DFT results

Formula, Symmetry, Case, Functional, Remark, Result
cubic Pt3ZrB, "Pm-3m, cubic", -, HSE06, -, density of states within about 0.2 eV of the Fermi level 0.610 states/eV per atom
rhombohedral Ga2Au2Se3Te, "R3m, rhombohedral", -, MN15-L, -, density of states within about 0.2 eV of the Fermi level 0.329 states/eV per atom
tetragonal MgGaZnTa, "I-4m2, tetragonal", -, SCAN, -, density of states within about 0.2 eV of the Fermi level 0.788 states/eV per atom; mean Fermi velocity 3.248 10⁵ m/s
LaPtZn, P63/mmc, -, PBEsol, doubtful, density of states within about 0.2 eV of the Fermi level 0.662 states/eV per atom
orthorhombic AlCuNi, "Imm2, orthorhombic", lattice parameters set to PtCuAl values, LDA, -, density of states within about 0.2 eV of the Fermi level 0.483 states/eV per atom; mean Fermi velocity 6.216 10⁵ m/s
monoclinic SnMgLi2Te4, "P2/m, monoclinic", -, mBEEF, -, density of states within about 0.2 eV of the Fermi level 0.345 states/eV per atom
tetragonal Ga3AgBa, "I4mm, tetragonal", -, PBEsol, -, density of states within about 0.2 eV of the Fermi level 0.421 states/eV per atom; shear modulus (Hill average) 27.99 GPa; Young's modulus (Hill average) 72.17 GPa; elastic constant C11 91.28 GPa; elastic constant C12 25.80 GPa; elastic constant C13 49.14 GPa
Ir2Zn3, P-3m1, -, optB88-vdW, doubtful, density of states within about 0.2 eV of the Fermi level 0.592 states/eV per atom
Ru3Al2Si, P4/mmm, -, r2SCAN, -, density of states within about 0.2 eV of the Fermi level 0.565 states/eV per atom
rhombohedral AgAuPdLa, "R3m, rhombohedral", -, HSE03, -, density of states within about 0.2 eV of the Fermi level 0.360 states/eV per atom; mean Fermi velocity 6.015 10⁵ m/s
hexagonal Al5AgY3, "P-62m, hexagonal", -, rSCAN, -, density of states within about 0.2 eV of the Fermi level 0.354 states/eV per atom
AgPdO2, Pmmm, -, r2SCAN, -, "density of states within about 0.2 eV of the Fermi level 0.402 states/eV per atom; mean Fermi velocity 3.373 10⁵ m/s; Drude plasma energy (mean over directions) 3.187 eV; resistivity times mean free path, ρλ (mean over directions) 18.69 10⁻¹⁶ Ω m²"
hexagonal CuAgCa2As2, "P-6m2, hexagonal", lattice parameters set to Sr2AgCuAs2 values, AM05, -, density of states within about 0.2 eV of the Fermi level 0.146 states/eV per atom
tetragonal AlInZr2, "P4/mmm, tetragonal", under biaxial strain of +0.5% in the (100) plane, LDA, -, "density of states within about 0.2 eV of the Fermi level 0.714 states/eV per atom; mean Fermi velocity 3.943 10⁵ m/s; energy relative to the unstrained cell 0.600 meV/atom; mean in-plane stress, positive in tension 1.008 GPa"
cubic Ni4CoZr, "F-43m, cubic", pressurized to 2.5 GPa, LDA (VWN), -, density of states within about 0.2 eV of the Fermi level 1.409 states/eV per atom; spin polarisation near the Fermi level -58.52 %; largest spin moment on one atom 1.535 μB
tetragonal Al2CuNiRu, "I4mm, tetragonal", +1.2% uniaxial strain parallel to [110], OFR2, -, density of states within about 0.2 eV of the Fermi level 0.448 states/eV per atom